First-principles data

With rev-vdW-DF2//r2SCAN+rVV10, we obtain for the etch step (*Ge)Si(OH)3 + HF(g) + H2O(g) → *GeH + H2O(g) + SiF(OH)3(g) (HF breaking the last Si-Ge back bond, with H2O as the proton's relay) on H/Ge(111) at a coverage of one H on every top-layer Ge atom (lateral cell size: 1.25 nm²) (remark: not checked against measurements) a co-adsorption energy of the two reactant molecules (negative if bound) of -1.05 eV, a ΣE(isolated products) − ΣE(isolated reactants) of -0.96 eV, a ΔE_rxn from isolated reactants to adsorbed products (before desorption) of -1.59 eV and a product desorption energy (total for both gas molecules) of 0.62 eV.
With r2SCAN+rVV10, we obtain for the etch step (*O)3Si(OSi(CH3)3) + HF(g) + HF(g) → (*O)3SiF + HF(g) + Si(CH3)3(OH)(g) (HF replacing OSi(CH3)3, with a second HF as the proton's relay) on amorphous SiO2 with 2.1 OSiMe3 and 2.1 OH per nm² (at the Si that starts bonded to O at 1.59, O at 1.61, O at 1.65 and O at 1.65 Å, whose 1.59 Å bond breaks, 1.45 nm² cell) (remark: not checked against measurements; one patch of a glass that a learned potential made; one site of one small amorphous model) a co-adsorption energy of the two reactant molecules (negative if bound) of -1.01 eV.
With rev-vdW-DF2//r2SCAN+rVV10, we obtain for the etch step (*N)2(*NH)SiH + HF(g) + NH3(g) → (*N)2SiHF···*NH2 + NH3(g) (HF adding across the Si-N back bond (to *NH), with NH3 as the proton's relay) on β-Si3N4(0001) with 6.0 Si-H and 6.0 NH per nm² (1.50 nm² cell) (remark: not checked against measurements) a co-adsorption energy of the two reactant molecules (negative if bound) of -1.13 eV, a ΣE(isolated products) − ΣE(isolated reactants) of 0.04 eV, a ΔE_rxn from isolated reactants to adsorbed products (before desorption) of -0.15 eV and an E_des of the gaseous product of 0.19 eV.